r2SCAN+rVV10 predicts that hexagonal MoS2(0001) on ZnPtF6(01-12) has a work of separation of 0.220 J/m², a shortest distance across of 2.85 Å and an interface dipole of -0.922 eV.
r2SCAN+rVV10 with HSE06 band edges predicts that HoRh(110) on top of Y2Si2O7(110) (remark: this method failed a lab check: a barrier's change between two metals on one substrate; 4f levels left out) has an electron barrier of 1.70 eV and a hole barrier of 4.92 eV.
r2SCAN+rVV10 with HSE06 band edges gives the monolayer ZrS2/Ru(0001) interface (remark: the sheet didn't stay whole; this method failed a lab check: a barrier's change between two contacts, against spectra) an electron barrier of 0.749 eV and a hole barrier of 1.24 eV.
r2SCAN+rVV10 predicts that VN(100) on BaS(100) (remark: this method failed a lab check: work of separation) has a work of separation of 0.616 J/m².
DFT-r2SCAN predicts that YZrN2 (R-3m) has an energy given off on taking up solid Cu of 0.00 eV per Cu atom and a mass that the first step takes up as Cu of 0.0 %.
r2SCAN+rVV10 with HSE06 band edges predicts that Ni2B(110) on top of rhombohedral Al2O3(0001) (remark: this method failed a lab check: a barrier's change between two metals on one substrate) has an electron barrier of 4.85 eV and a hole barrier of 3.35 eV.
r2SCAN+rVV10 with HSE06 band edges predicts that a Sb2S3(100)/Sb2AsS2(20-1) stack has a valence offset (film less substrate) of -1.22 eV and a conduction offset (film less substrate) of -0.0378 eV.
r2SCAN+rVV10 gives hexagonal C(0001) on rhombohedral Ga2O3(0001) a shortest distance across of 2.89 Å and an interface dipole of -0.857 eV.
r2SCAN+rVV10 predicts that Au(100) on Zn2SnO4(001) [spinel (100)], fit 2 has a shortest distance across of 2.31 Å and an interface dipole of 0.541 eV.
r2SCAN+rVV10 with HSE06 band edges predicts that a MoxW1−xTe2 (x = 0.75)/MoTe2 heterobilayer has an electron barrier from the lower sheet into the upper of 0.0678 eV.
r2SCAN+rVV10 gives CaNb2O6(010) on Si(110) a work of separation of 1.52 J/m², a shortest distance across of 1.69 Å and an interface dipole of -0.734 eV.
a dielectric-dependent hybrid with spin–orbit coupling gives KTaO3/YInO3 on SrTiO3(001) a hole barrier from the first layer into the second of -0.365 eV, a calculated first layer's gap of 3.85 eV and a calculated second layer's gap of 4.90 eV.